Q: What does HSE06 give for LiAgPuS₃ (P2₁/m, #11)?
A: The calculated E_gap is 1.0 eV.